First-principles data

DFT (PBEsol) run on lead zirconium titanium oxide Pb₃ZrTi₂O₉ (P4mm) finished: volume = 13 Å³ per atom